compound & space group & system & method & remark & result \\
\hline
(La, P) co-doped monoclinic HfO$_2$ (P21/c) with 3.12% La and 3.12% P on the cation sites & - & unstressed, disorder represented by a single Hf$_{30}$LaPO$_{64}$ quasirandom cell & r²SCAN+rVV10 & - & orientationally averaged static dielectric constant, clamped cell 18.0; lowest principal static κ at fixed strain 15.2; intermediate principal value of the clamped static dielectric tensor 18.4; maximum principal value of the clamped static dielectric tensor (constant strain) 20.5 \\
gaseous BCl2(NC4H8)⁺ & - & doublet, cation of: dichloro(pyrrolidino)borane & ωB97X-D3(BJ) & - & zero-point vibrational energy 3.428 eV \\
Al(acac)(CH3)2 adsorbed on Al-terminated Ni2Al3(10-11) & - & acac: acetylacetonate & optB88-vdW//rev-vdW-DF2 & the same calculation in rev-vdW-DF2 missed its lab check & ΔE$_{ads}$ (negative for stable adsorption) -2.87 eV; ΔE$_f$ [Al(s), CH$_4$(g), H$_2$O(g), H$_2$(g) reference] 1.44 eV \\
amorphous InGaO_x (In/Ga = 2/1) & - & O atom (bonded to 2 In and 2 Ga; 3.48 Å from the defect) at an O vacancy holding one H (charge -1; as H on metal; the missing O was bonded to 2 In and 2 Ga; nearest metals In at 1.6 Å, In at 2.0 Å, Ga at 2.2 Å, Ga at 3.0 Å and Ga at 3.3 Å) & DFT (r2SCAN) & not checked against measurements; a learned potential made the glass; it may ionize in a larger cell; metals trap two of the electrons, and in HSE06 such forms are almost never as stable as charge +1; includes a lasting rearrangement of the glass; without the cell's charged background, about 0.2 eV higher per unit of positive charge; with the core hole its sign may differ & initial-state ΔBE(O 1s) vs. the O mean in the defect-free film 0.26 eV; defect-induced initial-state shift in the O 1s binding energy of the same atom 0.05 eV \\
InN & - & zirconium substituting for indium, +1 charge state, excluding phonon scattering by free carriers, isotropic average & HSE06 (partly with r²SCAN force constants) + T-matrix and Boltzmann transport & the same calculation in r2SCAN missed its lab check on dopants that give free carriers; the defect's scattering is probably a little low & threshold defect concentration (10% decrease in lattice thermal conductivity κ$_{lat}$, 300 K) 1.5e+19 per cm³; threshold defect concentration (50% decrease in lattice thermal conductivity κ$_{lat}$, 300 K) 3.7e+20 per cm³ \\
an extra Sb atom in amorphous AlN & - & Fermi level at mid-gap & DD-PBE0 on r²SCAN geometries & not checked against measurements; a learned potential made the glass & energetically favored charge state 1 e \\
amorphous Al$_2$O$_3$ film on amorphous InGa$_3$Zn$_2$O$_8$ & - & In atom (bonded to 6 O at 2.06 to 2.43 Å; 2.4 Å from the defect's centre; 5.3 Å into the amorphous InGa3Zn2O8 from the other interface) at an O vacancy (charge +2; 6.5 Å into the amorphous InGa3Zn2O8 from the interface) in a stack & HSE06 ΔSCF & atoms' shifts narrowly missed their lab check; one small model of the interface; includes a wider rearrangement of the stack; atoms move off their sites & In 3d binding energy shift relative to the average inside the defect-free amorphous InGa$_3$Zn$_2$O$_8$ 0.59 eV \\
Si$_2$H$_6$* dissociation to SiH$_3$SiH$_2$* + H* on the Si-terminated (011) surface of MnP-type RhSi, axes ordered b < a < c, with a precoverage of 12.6 Si per nm² & - & slab area 1.58 × 10⁻¹⁴ cm² per cell & harmonic transition-state theory on rev-vdW-DF2 & this method missed its lab check on clean surfaces' barriers; the search may have missed a lower arrangement of the layer & lg(k$_{fwd}$/s⁻¹) at 200 °C 8.6; lg(k$_{fwd}$/s⁻¹) at 300 °C 9.1; lg(k$_{fwd}$/s⁻¹) at 400 °C 9.4; log10 k$_b$ (s⁻¹ per site, unit coverages) at 300 °C 3.1; log10 of the reaction probability per gas-surface collision at 300 °C -2.3 \\
reaction NiCp2* → Ni(cyclo[CCHCHCHCH])(Cp)* + H* on Ni/Si-terminated NiSi(111) precovered with 3.9 I per nm² & - & slab area 1.54 × 10⁻¹⁴ cm² per cell & optB88-vdW//rev-vdW-DF2 & the same calculation in rev-vdW-DF2 missed its lab check on clean surfaces' barriers & activation energy from the adsorbed reactant 0.96 eV; transition-state energy relative to that on the clean surface, both referenced to the gas phase 0.38 eV \\
ordered Hf$_{0.5}$Zr$_{0.5}$O$_2$ & Pc & silver substituting for hafnium, polar orthorhombic phase, Hf and Zr in alternate (001) planes, charge -2, spin 1/2, about C1 symmetry, nucleus: O with 1 Hf at 2.01 Å, 1 Zr at 2.10 Å and 1 Ag at 2.16 Å, 2.16 Å from the atom with the most spin & r²SCAN on HSE06 geometries & in a test radical the isotropic part was over 25% off the all-electron value & a$_{iso}$(¹⁷O) -57.5 MHz; ¹⁷O anisotropic HFCC A$_{aniso}$ (A∥ = A$_{iso}$ + 2A_aniso) -21.3 MHz \\
N2O adsorbed on Mo(110) precovered with 1.1 PhMe per nm² & - & 1.75 nm² cell & r²SCAN+rVV10//rev-vdW-DF2 & the same calculation in rev-vdW-DF2 missed its lab check on clean surfaces; an adsorbed state may be short-lived; it may split as it lands & ΔE$_{ads}$ (negative for stable adsorption) -2.59 eV \\
Ge(100)-(2×1), with one H on each dimer atom & - & etch step (*Ge)2(*GeH)Ge(OH) + H2O(g) → (*Ge)2Ge(OH)2 + *GeH2 (H2O breaking the Ge-Ge dimer bond), 1.28 nm² cell & RPBE//r²SCAN+rVV10 & not checked against measurements & binding energy of the reactant to the surface (negative if bound) -0.07 eV; reaction energy from separated reactants to product 0.33 eV \\
Te-substituted AlSb (F-43m, 1.56% Te occupancy on the Sb site, 2.7×10²⁰ cm⁻³) & - & periodic doping, neutral charge state, lattice vectors held at pristine r2SCAN+rVV10 values, SOC off & LAK on r²SCAN geometries & not checked against measurements & calculated E$_g$ (undoped host) 1.645 eV \\
β-Ga2O3 & C2/m & Al on Ga's site next to Li on Ga's site, charge -1, spin 1/2, on the Ga site with 4 O at a mean 1.84 Å and the Ga site with 6 O at a mean 2.00 Å, about C1 symmetry, nucleus: Ga with 6 O at 1.84 to 2.15 Å, 4.28 Å from the atom with the most spin & r²SCAN on HSE06 geometries & the isotropic part lacks core polarization; in a test radical the isotropic part was over 25% off the all-electron value & A$_{iso}$(⁶⁹Ga) -8.26 MHz; axial hyperfine coupling constant b of ⁶⁹Ga (with A∥ = a + 2b) 0.23 MHz \\
hexagonal La2O3 & P-3m1 & Hf on La's site next to N on O's site, in its lowest form at each charge & DD-r²SCAN & the supercell may bias an open shell's anisotropy; not checked against measurements & min eig(P$_{ij}$), elastic dipole tensor, q = +3, E$_F$ − E$_{VBM}$ = 0 (positive for expansion) -0.1 eV; intermediate principal value of the elastic dipole tensor (positive = expansive) for charge state +3, Fermi level at the VBM 1.6 eV; largest principal value of the elastic dipole tensor in charge state +3 with the Fermi level at the VBM (positive for lattice expansion) 3.8 eV \\
HfO$_2$($\bar{1}$11) (monoclinic, hydroxylated, 2.3 terminal OH nm⁻² + 2.3 bridging OH nm⁻²) & - & C atom (bonded to 3 H and B; one of 2 alike) of intact adsorbed BMe3, at a coverage of 0.76/nm² & PBEsol ΔSCF on r²SCAN+rVV10 geometries & its lab check passed, but had no case like this & C 1s core ionization energy (relative to the vacuum level of the surface with no adsorbate, calibrated using one experimental peak) 287.97 eV \\
clean InAs(110) & - & reaction PH2C(CH3)3(g) → PHC(CH3)3* + H* (dissociative adsorption; PHC(CH3)3 goes to the In atom and H to the As atom) at two bonded surface atoms (bare In and bare As), 1.57 nm² cell & r²SCAN+rVV10 & not checked against measurements & binding energy before reaction (negative if bound) -1.10 eV; reaction energy relative to the separated reactants -0.54 eV \\
gas-phase dissociation NbF5(SMe2) → NbF4(SMe2) + F & - & - & PBE0-D3(BJ)//ωB97X-D3(BJ) & not checked against measurements & BDE at 0 K 5.23 eV \\
gaseous VCpF & - & name: (cyclopentadienyl)fluorovanadium & ωB97M-V without VV10//ωB97X-D3(BJ) & not checked against measurements & static electronic polarizability (α$_{xx}$ + α$_{yy}$ + α$_{zz}$)/3 11.7 Å^3 \\
RuSi & Pm$\bar{3}$m & uniaxial strain ε$_{zz}$, z ⊥ (100), ε$_{xx}$ = ε$_{yy}$ = ε$_{xy}$ = 0 & RPBE & past the first instability in r2SCAN & true tensile stress at 12% strain 33.8 GPa; true tensile stress at 15% strain 35.6 GPa; true tensile stress at 18% strain 37.0 GPa; true tensile stress at 21% strain 38.2 GPa; true tensile stress at 24% strain 39.2 GPa; true tensile stress at 27% strain 40.1 GPa \\
SiO$_2$(101) (α-cristobalite, 4.9 NH$_2$/nm²) & - & band of the Si-N stretch of NH2 bonded to Si (mixed with the motion of the slab's own bonds; 7 modes per cell) at the reacting site before the step N-H* + HfCl4 → N-HfCl3* + HCl, computational cell 1.6 nm² in area & DFT (PBEsol) & such values missed their lab check in r2SCAN+rVV10; one of several forms of this termination & ω$_{harm}$ (intensity-weighted mean) 878 cm-1 \\
wurtzite Al0.75Sc0.25N with Hf on 6.25% of the cation sites and compensating vacancies on 2.08% of the cation sites & - & (0001) film at -1% biaxial strain, one quasi-random Al32Sc12Hf3N48 cell, uniform polarization reversal through the layered hexagonal structure & DFT (PBEsol) & not checked against measurements & energy barrier for polarization reversal 212.7 meV per formula unit; energy of the polarization-reversed state with respect to the starting state, for a fixed dopant arrangement 8.3 meV per formula unit; switched charge density along c divided by two (P$_s$) 106.7 μC cm⁻² \\
MgO & - & nitrogen substituting for oxygen, μ$_{tot}$(q = +2) = 1 μB, μ$_{tot}$(q = +1) = 2 μB & r²SCAN + one-dimensional multiphonon theory with HSE06 coupling & one charge is never the lowest (negative U); a lower electronic state was found; one vibration describes it poorly; one charge would lose its carrier to a band; from an extrapolated curve; other routes probably dominate; such values missed their lab check badly, and real capture can be far faster & direct NMP electron capture cross section, 300 K, charge state +2 8.3e-15 cm² \\
ZrSiO$_4$ & I4$_1$/amd & aluminum–aluminum defect pair (Al$_{\mathrm{Si}}$–Al$_{\mathrm{Si}}$), charge -1, spin 1/2, about Cs symmetry, nucleus: O with 1 Si at 1.63 Å and 2 Zr at 2.13 to 2.32 Å, 2.79 Å from the atom with the most spin, mean of 2 alike & hybrid DFT (HSE06) & this charge is never the stable one; the sign means little, as η is near 1 & ¹⁷O NQCC 2.82 MHz; asymmetry parameter η 0.90 \\
ordinary O atom close to the interface between amorphous SiO$_2$ and the underlying β-Ga$_2$O$_3$($\bar{2}$01) & - & 1.4 Å into the amorphous SiO2 from interface 1, total charge +1, reaction: among the atoms of O-H, a step that breaks Ga-O and O-H and forms O-H & hybrid DFT (HSE06) & one path at one site in one model; the products have a lower arrangement; not checked against measurements & reaction energy 0.51 eV \\
outward diffusion of H at the Si-terminated C49-TiSi2(021) surface & - & axes a < c < b, the most weakly bound atom of an adsorbed layer of 9.8 H atoms/nm² (8 per cell), with the others left on the surface, from its most stable site 2.37 to 4.73 Å deep to that up to 2.37 Å deep & rev-vdW-DF2 & not checked against measurements; the real surface would probably be partly covered by its own adatoms; metastable, as a structure with another adatom moved lies lower; a lower minimum on the inner side makes the barrier from there higher; the saddle leads to a state with another adatom moved & effective barrier for the overall process, ZPE not included 0.05 eV; zero-point vibrational energy (ZPVE) correction to the barrier height -0.05 eV; ν$_0$(300 °C) 1.1e+13 s⁻¹ \\
non-crystalline In–Ga–Zn oxide with [In]:[Ga]:[Zn] = 1:2:1 & - & Zn atom (bonded to 4 O; 2.87 Å from the defect) at interstitial H (charge -1; as a hydroxyl; nearest metals Zn at 2.5 Å, Ga at 2.5 Å, Ga at 2.6 Å, Zn at 2.9 Å and Ga at 3.1 Å) & LAK on r²SCAN geometries & such values missed their lab check; a learned potential made the glass; it may ionize in a larger cell; metals trap two of the electrons, and in HSE06 such forms are almost never as stable as charge +1; includes a lasting rearrangement of the glass & C_Q(⁶⁷Zn) -9.9 MHz \\
P21/c-phase Hf$_{0.5}$Zr$_{0.5}$O$_2$ with 3.12% of the cation sites taken by Sc and 1.56% of the anion sites taken by F & - & unstressed, disorder represented by a single Zr$_{16}$Hf$_{15}$ScO$_{63}$F quasirandom cell & DFT-LDA & not checked against measurements & calculated electronic band gap (counting any defect levels) 3.74 eV \\
4H-SiC(000-1), with one H on each top C atom, after adsorbing 2.0 HCl per nm² & - & 0.98 nm² cell & r²SCAN+rVV10 & a rebuilt layer, which a real surface needn't reach; on the hexagonally stacked one of this polytype's two terraces & pre-modification mean Bader charge of surface C that becomes bonded to 1 added H -2.89 e; Q$_{Bader}$ (mean, after modification) of surface C bonded to 1 added H -2.15 e; starting mean length of the surviving C–Si back bonds at surface C to which 1 added H will be bonded 1.884 Å; avg. C-Si back bond length, modified surface, intact bonds, surface C with 1 added H 1.867 Å \\
the reactant complex of the gas-phase protolysis Al(CH3CH(CH3)O)(CH3)2 + N2H4 → Al(CH3CH(CH3)O)(NH2NH)(CH3) + CH4 & - & singlet & PBE0-D3(BJ)//ωB97X-D3(BJ) & not checked against measurements & enthalpy change from the free reactants at 298 K -109.6 kJ mol⁻¹ \\
decomposition CH$_2$CH* → CH$_2$* + CH* on θ-CuAl$_2$(101) with Al/Cu termination & - & - & harmonic transition-state theory on rev-vdW-DF2 & this method missed its lab check on barriers; the barrier may be too low, as DFT didn't follow the whole path & lg(k$_{fwd}$/s⁻¹) at 200 °C -1.1; lg(k$_{fwd}$/s⁻¹) at 300 °C 1.3; lg(k$_{fwd}$/s⁻¹) at 400 °C 3.0; log10 k$_b$ (s⁻¹ per site, unit coverages) at 300 °C 6.5 \\
solid CuCl$_2$ & C2/m & etch reaction CuCl2(s) + 2 CH3COOH(g) → Cu(CH3COO)2(g) + 2 HCl(g) & r²SCAN+rVV10 & - & overall reaction energy per removed atom 2.04 eV \\